Computed values

Calculations on trigonal Ti₂HfTe₆ (#162) with HSE06+D3(BJ) yield a lowest optical phonon at the zone centre (negative if imaginary) of 76.51 cm⁻¹. With PBEsol, we obtain for rhombohedral Al₆GaP₄As₃ (#160) (+2% (112̄0) biaxial strain) a computed smallest direct gap of 1.333 eV. Calculations on BaVPO6 (P312) (on the lattice of BaVAsO6) with r²SCAN+D3(BJ) (remark: without LO-TO splitting) yield a highest zone-center phonon of 762 cm⁻¹. With PBEsol, we obtain for Pb3S2Se (P-3m1) a formation energy of -0.6 eV per atom. Calculations on orthorhombic PtFe₂ (#65) with HISS (remark: doubtful: it relaxed to a cell whose proportions differ from the given one's by over 8%) yield a volume of 14 Å³ per atom. With rev-vdW-DF2, we obtain for rhombohedral graphite (C) (R-3m) (-3.6% biaxial strain in the (0001) plane) a computed band gap of 0.0 eV. As measured, unstrained C (diamond) has a band gap of 5.5 eV (indirect, CVD diamond, EELS). Calculations on anti-ReO3 copper nitride (+0.8% (110) biaxial strain) with PBEsol+U yield an energy relative to the unstrained cell of 0.858 meV/atom and a mean in-plane stress, positive in tension of 1.236 GPa. Calculations on orthorhombic ThCa₂Te₃S (#38) with SevenNet-0 (machine-learned potential) yield a transverse speed of sound in a polycrystal of 1.741 km/s and an elastic Debye temperature of 175.7 K. Calculations on RbLaIn2I6 (R3) with PBEsol (remark: without LO-TO splitting) yield a highest zone-center phonon of 130 cm⁻¹. With LAK, we obtain for hexagonal ZnAg₅ (#187) a density of states within about 0.2 eV of the Fermi level of 0.289 states/eV per atom. With HSE06, we obtain for CuPd5As (P4/mmm) a density of states within about 0.2 eV of the Fermi level of 0.303 states/eV per atom. With PBEsol, we obtain for tetragonal ZrTaTi₂N₄ (#139) (constrained to the Ti₂TaNbN₄ lattice) a density of states within about 0.2 eV of the Fermi level of 0.398 states/eV per atom. Calculations on GaAl4P5 (I-4m2) with HSE06 yield a computed smallest direct gap of 2.411 eV. Calculations on AlBiCl6 (P312) with SevenNet-0+D3(BJ) (machine-learned potential) yield a shear modulus (Hill average) of 5.32 GPa, a Young's modulus (Hill average) of 14.02 GPa, an elastic constant C11 of 32.79 GPa, an elastic constant C12 of 16.93 GPa, an elastic constant C13 of 2.10 GPa and an elastic constant C33 of 18.33 GPa. With HSE06, we obtain for cubic PdScMg₂ (#216) a formation energy of -0.5 eV per atom. With PBEsol, we obtain for cubic mercury telluride (HgTe) (#216) (uniaxial ε_[111] = +3%, ε⊥ = 0) an energy relative to the unstrained cell of 6.472 meV/atom and a uniaxial stress, positive in tension of 1.996 GPa.